Computed values

Formula, Space group, Method, V/N [Å³/atom]
hexagonal Hf6NiAlSb, #190, r2SCAN meta-GGA, 20.0